## Fe3Co2Ni (space group P4mm), (110) surface, 6.9 Å film
HISS results
calculated electronic band gap: 0.00 eV

## Ag2Zn8Ga (space group C2/m), (001) surface, 6.3 Å film
PBEsol results
calculated electronic band gap: 0.00 eV

## TaAu5 (space group C2/m), (110) surface, 5.6 Å film
r2SCAN results
calculated electronic band gap: 0.00 eV

## (11-20)-oriented rhombohedral CdInSbS surface (space group R3m), 8.8 Å film
TM results
calculated electronic band gap: 1.30 eV

## Y4PdZn2Al, (10-10) film, about 7 Å thick ({211} on the underlying cubic axes)
PBEsol results
calculated electronic band gap: 0.00 eV

## TaSn2SSe5 (space group Cm), sheet, 1 layer
rev-vdW-DF2 results
calculated electronic band gap: 0.00 eV

## SrH2S2 (space group P-3m1), sheet, 2 layers
BEEF-vdW results
calculated electronic band gap: 3.72 eV

## (110)-oriented tetragonal Pt-Au compound PtAu surface (space group P4/nmm), 7.9 Å film
HSE06 results
calculated electronic band gap: 0.00 eV
observed: bulk Au0.5Pt0.5 (alloy): band gap 0 eV (metallic, no gap)

## orthorhombic lead tin telluride (Pb4SnTe5) (space group Immm), (100) surface plane, 9.1 Å film
HSE03 results
calculated electronic band gap: 1.09 eV
observed: Pb0.8Sn0.2Te (alloy, Fm-3m): band gap 0.21 eV (300 K, p-type, near-surface region, from extrapolation of capacitance curve, electrolyte capacitance-voltage)

## hexagonal nickel indium tin antimonide (Ni6In2SnSb) (space group P-6m2), (11-20) surface plane, 6.2 Å film
HSE06 results
calculated electronic band gap: 0.00 eV

## (010)-oriented orthorhombic Sr-Pd-Au-In compound Sr2PdAuIn4 surface (space group Amm2), 11.4 Å film
rev-vdW-DF2 results
calculated electronic band gap: 0.00 eV

## In3Ga3P2Sb2As2 (space group C2)
GW (G₀W₀@r²SCAN) results
calculated electronic band gap: 0.73 eV

## La2Pt2SbP (space group P3m1), (11-20) surface, 6.6 Å film
HSE06 results
calculated electronic band gap: 0.37 eV

## (110)-oriented monoclinic Pb6S5Te surface (space group P2/m), 7.3 Å film
HSE06 results
calculated electronic band gap: 1.62 eV

## CaIrP, (100) film, about 8 Å thick (on the ordered crystal's own axes), with Ba for the outermost Ca
HISS results
calculated electronic band gap: 0.00 eV

## Mg-Sc-Pd compound Mg2Sc3Pd4, (0001)-oriented film, about 9 Å thick (on the ordered crystal's own axes), with Y for the outermost Sc
HSE06 results
calculated electronic band gap: 0.00 eV

## (110)-oriented tetragonal Ti-Co-Ag-Al compound TiCoAgAl surface (space group P4mm), 4.0 Å film
HSE06 results
calculated electronic band gap: 0.00 eV

## orthorhombic titanium rhodium silicide (TiRhSi) (space group Pnma), (100) surface plane, 9.3 Å film
HSE06 results
calculated electronic band gap: 0.00 eV

## PuCl3 (space group P63/m), (0001) surface, 8.3 Å film
MS0 results
remark: doubtful
calculated electronic band gap: 0.00 eV

## (11-20)-oriented trigonal In-Au-Cu-Bi compound InAuCuBi surface (space group P3m1), 8.7 Å film
r2SCAN results
calculated electronic band gap: 0.00 eV

## TaRh2 (space group Pnma)
HISS results
calculated electronic band gap: 0.00 eV

## orthorhombic BaZnO2 (barium zinc oxide) (space group Pnma), (100) surface plane, 11.9 Å film
PBEsol+D3(BJ) results
calculated electronic band gap: 1.66 eV

## (001)-oriented monoclinic Y-Pt-Ga compound Y3Pt2Ga4 surface (space group C2/m), 15.4 Å film
PBEsol results
calculated electronic band gap: 0.00 eV

## monoclinic AgInS2 (AIS) (space group C2/m)
GW (G₀W₀@HSE06) results
calculated electronic band gap: 2.44 eV
observed: AgInS2 (chalcopyrite, I-42d): band gap 1.9 eV (298 K, low-temperature form)

## monoclinic Ge3C5 (space group Cm)
HSE06 results
calculated electronic band gap: 1.87 eV

## (110)-oriented monoclinic hafnium dioxide surface (space group P21/c), 10.8 Å film
HSE06 results
calculated electronic band gap: 5.28 eV
observed: bulk HfO2 (monoclinic, P21/c): band gap 5.8 eV

## ScIn3GaN5 (space group Imm2), (100) surface, 5.2 Å film
HSE06 results
remark: doubtful: the cells may differ in a second way, such as a distortion that only some of them made, so their differences needn't come from the stated change
calculated electronic band gap: 0.61 eV

## orthorhombic Nb-V-W compound Nb2V3W3 (space group Cmmm)
PBEsol results
calculated electronic band gap: 0.00 eV

## tetragonal Pd-Cu compound PdCu4 (space group I4/m)
rMS-RPBEl results
calculated electronic band gap: 0.00 eV

## monoclinic niobium molybdenum selenide (NbMoSe4) (space group C2/m), 2D sheet, 2 layers
HSE06+D3(BJ) results
calculated electronic band gap: 0.00 eV

## monoclinic Gd2Ge2O7 (gadolinium digermanate) (space group C2/m), (110) surface plane, 5.5 Å film
HSEsol results
calculated electronic band gap: 4.92 eV

## monoclinic nickel platinum fluoride (Ni2PtF8) (space group C2/m), (110) surface plane, 10.8 Å film
r2SCAN results
remark: not the ground state
calculated electronic band gap: 1.75 eV